First-principles data

With DFT (r2SCAN), we obtain for Cu4NiSe4 (I-42m, #121) a largest atomic magnetic moment of 0.80 μ_B, a magnetization of 0.00 T, a magnitude of the spin polarisation of the Fermi-level density of states of 0.00 % and a min(E_non-FM) − EFM of -18 meV per magnetic atom.
Calculations on KBaBO3 (C2/m) with diffusion Monte Carlo on cohesion (with LDA's fixed nodes, against r²SCAN+rVV10) yield a diffusion Monte Carlo correction to the cohesive energy of -0.18 eV per atom.
Calculations on GdCrB4 (Pbam, #55) with r²SCAN+rVV10 (remark: the magnetic order is undecided) yield a largest atomic magnetic moment of 6.95 μ_B, a magnetization of 0.00 T, a magnitude of the spin polarisation of the Fermi-level density of states of 0.00 % and a min(E_non-FM) − EFM of -122 meV per magnetic atom.
With DFT (r2SCAN), we obtain for G-phase Ta6Co16Ge7 an E_f of -0.2 eV per atom.
With DFT (r2SCAN), we obtain for MnTi2S6 (C2/m, #12) an E_f of -1.2 eV per atom.
Calculations on Ba2MnO4 (I4/mmm, #139) with PBEsol+DMFT at 600 K yield a relative DMFT spectral weight of the magnetic ions at the poorer gap edge (taken as 0 for no gap or a gap set by a wide band) of 54 % and a mean long-time local moment on manganese in dynamical mean-field theory of 2.97 μ_B.
With r²SCAN+rVV10, we obtain for the (101) surface of Th3B2N3 (Cmmm) a work function Φ of 2.3 eV.
With r²SCAN+U+rVV10, we obtain for Ba8Y4CuW3O24 (I4/mmm, #139) a net magnetization of 0.0 μB/atom.
Calculations on Ruddlesden–Popper Sr3Ru2O7 (I4/mmm, #139) with DFT (r2SCAN) (remark: the magnetic order is undecided) yield a largest atomic magnetic moment of 1.14 μ_B, a magnetization of 0.30 T, a magnitude of the spin polarisation of the Fermi-level density of states of 84 % and a min(E_non-FM) − EFM of 0.0 meV per magnetic atom.
With DFT (r2SCAN), we obtain for the ScMgIn(0001) surface (P63/mmc, #194) a surface formation energy of 1.1 J m⁻².
Calculations on LiCaFeN2 (C2/m, #12) with DFT (r2SCAN) yield an E_f of -0.7 eV per atom.
Calculations on the Ti6IrGa(312) surface (Pm-3, #200) with DFT (r2SCAN) yield a surface formation energy of 2.1 J m⁻².